Computed values

Au8PdMg2 (space group C2/m, #12) by GGA-PBEsol (remark: without LO-TO splitting) → highest zone-center phonon frequency 246 cm⁻¹
Sn2GeSi (space group P-3m1, #164) by MACE-MPA-0 (machine-learned potential) (remark: without LO-TO splitting) → highest zone-center phonon frequency 302 cm⁻¹
Al5Ag3 (space group P4/mmm, #123) by EAM (force field) (remark: without LO-TO splitting) → highest zone-center phonon frequency 281 cm⁻¹
Ga2In3P4Sb (space group Cm, #8) by GGA-PBEsol (remark: without LO-TO splitting) → highest zone-center phonon frequency 352 cm⁻¹
Ti2WHfO8 (space group Cmmm, #65) by SevenNet-l3i5 (machine-learned potential) (remark: without LO-TO splitting) → highest zone-center phonon frequency 717 cm⁻¹
CoPt2Ni (space group Pmm2) by PET-OMat-S (machine-learned potential) (remark: without LO-TO splitting) → highest zone-center phonon frequency 216 cm⁻¹
CdSnAsSb (space group R3m) by GGA-PBEsol (remark: without LO-TO splitting) → highest zone-center phonon frequency 220 cm⁻¹
IrSnTe4 (space group C2/m) by GGA-PBEsol (remark: without LO-TO splitting) → highest zone-center phonon frequency 170 cm⁻¹